First-principles data

* CaZn₂(PO₄)₂ (P-1), T/K = 300: DFT (r2SCAN) lattice contribution to the thermal conductivity 2.2 W m⁻¹ K⁻¹, monoisotopic lattice thermal conductivity 2.2 W m⁻¹ K⁻¹, lattice thermal conductivity at a grain size of 100 nm 1.7 W m⁻¹ K⁻¹, lattice heat diffusivity 0.99 mm²/s, constant-volume heat capacity 2.23 MJ/(m³ K), heat-capacity-weighted anharmonic linewidth-to-frequency ratio in percent 3.5